DFT results

| Compound | Symmetry | Theory | Elastic constant C44 [GPa] |
|---|---|---|---|
| AgInSe2 | P4/nmm, tetragonal | PET-OMat-S (machine-learned potential) | 7.79 |